Computed values

We ran r²SCAN+rVV10 on the reaction O-H* + SiMe3(OMe) → O-SiMe3* + MeOH (first ligand exchange) on amorphous SiO2 with 4.1 OH per nm² (1.45 nm² cell) (remark: one patch of a glass that a learned potential made) and found that its length of the newly formed Si-O bond in the product is 1.68 Å.